1. RbNa2P (R-3m): r²SCAN calculated smallest direct gap 0.601 eV
2. RbKZnSn (P21/m): HSE06 calculated band gap 0.67 eV
3. InSnBi (Cm): HSE06 calculated band gap 0.00 eV
4. CuInGa4S8 (P-42m): PBEsol Voigt–Reuss–Hill shear modulus 26.83 GPa, Hill Young's modulus EH 67.74 GPa, elastic stiffness constant C11 73.52 GPa, elastic stiffness constant C12 48.85 GPa, elastic stiffness constant C13 30.69 GPa
5. SrPbS2 (R-3m, No. 166): HSE06 (remark: without LO-TO splitting) ω_max(Γ) 246 cm^-1
6. RbLiCaSe2 (I-4m2, No. 119): PET-OMAD-S (machine-learned potential) Voigt–Reuss–Hill shear modulus 4.83 GPa, Hill Young's modulus EH 13.20 GPa, elastic stiffness constant C11 37.07 GPa, elastic stiffness constant C12 10.92 GPa, elastic stiffness constant C13 7.24 GPa, elastic stiffness constant C33 25.97 GPa
7. NaInGeO4 (I-4): PBEsol volume 16.2 Å3/atom
8. In2Ga2PAs3 (P3m1, No. 156), at 4 GPa: HSE06 calculated smallest direct gap 0.744 eV
9. HfGa2Al3 (P-4m2): SevenNet-0 (machine-learned potential) lowest zone-center optical phonon frequency (negative if imaginary) 61.47 cm^-1
10. Ba2MgCdGa6 (C222, No. 21): PET-OMAD-S (machine-learned potential) incompressibility 45 GPa
11. Ga4PBi3 (R3m, No. 160): PBEsol electronic density of states near the Fermi level (within about 0.2 eV) 0.115 states/eV per atom
12. Ge2As2O (Cmc21): vdW-DF3-opt2 harmonic mean of the directional hole effective masses 0.336 m0